Calculated properties

DFT-r2SCAN predicts that the (114) surface of Zn8GeSi7Sb16 [I-4] (remark: may be polar) has a surface energy of 0.64 J/m2. DFT-r2SCAN predicts that the (403̄) Nb₅Mo₅Si₆ surface [Cm, monoclinic] has a surface energy of 2.61 J/m2. r2SCAN+rVV10 predicts that the (121) surface of Cu4SiP8 [I41/a] has a surface energy of 1.01 J/m2. DFT-r2SCAN predicts that the (103) surface of PrIrSn2 [Immm] has a surface energy of 0.95 J/m2. DFT-r2SCAN gives the (112̄3) MgCu₅ surface [R32, rhombohedral] a surface energy of 1.39 J/m2. r2SCAN+rVV10 predicts that the (112) CaNd₂Te₄ surface [I4̄2d, tetragonal] (remark: perhaps lowered by a distortion) has a surface energy of 0.71 J/m2. DFT-r2SCAN gives the (101̄1) Rb₃V₅O₁₄ surface [P31m, trigonal] (remark: may be polar) a surface energy of 0.56 J/m2. DFT-r2SCAN gives the (10-11) surface of Hf4N3 [R3m] a surface energy of 2.03 J/m2.